Calculated properties

Cs₂KBi₂Br₉ (P-3m1) by r2SCAN+rVV10 -> volume 37 Å³ per atom
Ta₂Se₃ (C2/m) by r2SCAN+rVV10 -> plasma frequency 1.04 eV, rms Fermi velocity 2.38 ×10⁵ m/s, resistivity times mean free path 121 ×10⁻¹⁶ Ω m², lowest plasma frequency 0.87 eV, highest plasma frequency 1.17 eV, resistivity times mean free path along best axis 106 ×10⁻¹⁶ Ω m²
YMg4Pt15 (P4/mmm) by r²SCAN -> mean interband ε2 from 800 to 2500 nm 36
La₅ZnPb₃ (P6₃/mcm) by r²SCAN -> volume 32 Å³ per atom
Ac₂Ag₂In (Cmmm) by r²SCAN -> energy of formation -0.4 eV per atom
CuFeCr2O7 (P1) by r2SCAN+U -> mean Bader charge (Cu) 1.25 e, mean Bader charge (Fe) 1.96 e, mean Bader charge (Cr) 2.10 e, mean Bader charge (O) -1.06 e
CuAs7PS7Cl (P21/c) by r2SCAN+rVV10 -> field gradient Vzz (Cl) 5.92 ×10²¹ V/m², field gradient's asymmetry (Cl) 0.21, quadrupole coupling size (Cl) 11.7 MHz, highest NQR line (Cl) 5.90 MHz
Sc₆Co₅Zn (Immm) by r²SCAN -> states at the Fermi level 0.46 per eV per atom
Sr₄LaMn₅O₁₃ (Pm) by r2SCAN+U -> electron mass (along b) 0.50 m_e, electron mass (at 19° from [10−1]) 9.2 m_e
AgW2O2F9 (P2/c) by r2SCAN+rVV10 -> mean electron mass 12.00 electron masses
Na3Ni(AsO4)(CO3) (P21/m) by r2SCAN+U -> energy above hull 0.0 meV/atom, density 3.49 g/cm³
Hf2ZrAlN (Cmcm) by r²SCAN -> nearest neighbours (Hf–N) 2.24 Å, nearest neighbours (Zr–N) 2.29 Å, nearest neighbours (Zr–Al) 2.86 Å